Simulation summary

Compound, Space group, Case, Functional, Remark, Cleaving energy [J m-2]
NaTiWO4, P3m1, "nanosheet, 1L", PBE+D3(BJ), -, 0.67
Ta2PdSe6, C2/m, "nanosheet, 1L", DFT (PBE), doubtful: it includes the strain energy of another functional's geometry, -0.09
ordered GaTe0.5Se0.5, P6_3mc, "nanosheet, 1L", DFT-LDA, -, 0.16
indium(I) bromide, Cmcm, "nanosheet, 3L", rev-vdW-DF2, -, 0.33